First-principles data

The band of the antisymmetric N-H stretch of weakly hydrogen-bonded NH2 bonded to Hf and Si (the higher in wavenumber of 2 such; one mode per cell) at the reacting site after the step N-H* + N-Hf(NH2)3* → (N)2Hf(NH2)2* + NH3 (earlier: HfCl4 binds at N-H and loses Cl as HCl, then NH3 replaces the grafted group's Cl with NH2, releasing HCl (three times)) on (0001) face of beta-Si₃N₄ carrying 6.0 NH₂ sites and 6.0 NH sites per nm² (1.5 nm² cell) was studied in DFT-PBEsol (remark: not checked against measurements; the product may have lower forms), where its out-of-plane IR intensity per cell equals 2.7 km/mol.